Calculated properties

Task: estimate the DFT-r2SCAN result for YbZnSn (P63mc).
Answer: formation energy -0.61 eV/atom

Q: What does DFT-HSE06 give for tetragonal MgZnO2 (P4/mmm)?
A: The formation energy is -2.11 eV/atom.

Task: estimate the DFT-r2SCAN result for KCuS2 (Cmcm).
Answer: formation energy -0.68 eV/atom

Task: estimate the DFT-r2SCAN result for rhombohedral TlCuSb2Te4 (R3m).
Answer: formation energy -0.16 eV/atom

Task: estimate the r2SCAN+D4 result for Ge4Se3I2 (P-3m1).
Answer: formation energy -0.19 eV/atom

Q: What does r2SCAN+rVV10 give for TlCl (Cmcm)?
A: The formation energy is -1.19 eV/atom.
Experiment gives TlCl (cubic, Pm-3m) a formation enthalpy of -204 kJ/mol, or -1.06 eV/atom (298 K).

Task: estimate the DFT-r2SCAN result for orthorhombic KF3 (Pnnm).
Answer: formation energy -1.56 eV/atom

Q: What does DFT-r2SCAN give for orthorhombic AcBO3 (Pnma)?
A: The formation energy is -3.37 eV/atom.

Q: What does DFT-r2SCAN give for tetragonal Sr(N3)2 (I4/mcm)?
A: The formation energy is -0.18 eV/atom.
Measurements on Sr(N3)2 (Fddd) find a formation enthalpy of 8.8 kJ/mol (298 K).

Q: What does r2SCAN+rVV10 give for Na2TiSe3 (C2/c)?
A: The formation energy is -1.30 eV/atom.

Task: estimate the DFT-r2SCAN result for malayaite (CaSnSiO5).
Answer: formation energy -2.75 eV/atom

Task: estimate the DFT-PBEsol result for RbNa2TbCl6 (R3).
Answer: formation energy -2.10 eV/atom

Task: estimate the DFT-PBEsol result for orthorhombic NbPdAu (Imm2).
Answer: formation energy -0.37 eV/atom

Q: What does DFT-r2SCAN give for orthorhombic La2O2(CN2) (Cmce)?
A: The formation energy is -2.33 eV/atom.

Q: What does DFT-r2SCAN give for cubic CaF2 (Fm-3m)?
A: The formation energy is -4.25 eV/atom.
When it is measured, the formation enthalpy is -290.3 kcal/mol.

Q: What does DFT-r2SCAN give for orthorhombic K2BiH (Cmcm)?
A: The formation energy is -0.36 eV/atom.